r2SCAN+rVV10 shifted to the HSE06 gap gives K$_{4}$GaBr$_{7}$ (space group C2, No. 5) a refractive index at 589 nm (along b) of 1.72, a refractive index at 589 nm (at 32° from a) of 1.73 and a refractive index at 589 nm (at 56° from c) of 1.73.